First-principles data

amorphous In-Ga-Zn-O (In:Ga:Zn = 3:1:2), O atom (bonded to 4 In; 2.97 Å from the defect) at interstitial H (charge -1; as H on metal; nearest metals In at 1.8 Å, In at 2.1 Å, Zn at 2.6 Å, Ga at 3.1 Å and In at 3.2 Å) by r2SCAN meta-GGA (remark: such values missed their lab check; a learned potential made the glass; usually not the lowest form at this charge) -> C_Q(¹⁷O) -2.41 MHz, asymmetry parameter η of the electric field gradient tensor 0.34